the reaction 9 Ni2Al3(s) + Ni(PF3)4(g) → 4 AlF3(s) + 19 NiAl(s) + 4 AlP(s) was studied in RPBE//rev-vdW-DF2 (remark: this method missed its lab check, putting depositions too far uphill), where its electronic reaction energy equals -17.87 eV, its reaction free energy with each gas at 1 bar (200 °C) equals -16.60 eV, its reaction free energy with each gas at 1 bar (300 °C) equals -16.34 eV and its reaction free energy with each gas at 1 bar (400 °C) equals -16.07 eV. An O atom (bonded to 4 In; 3.24 Å from the defect) at interstitial H (charge +1; as a hydroxyl; nearest metals Ga at 2.4 Å, Ga at 2.6 Å, Ga at 2.6 Å, In at 2.6 Å and In at 2.9 Å) in a-InGaZnO (In:Ga:Zn = 3:2:1) was studied in r2SCAN (remark: such values missed their lab check; a learned potential made the glass), where its quadrupole coupling C_Q of ¹⁷O equals 3.68 MHz and its field-gradient asymmetry η equals 0.58.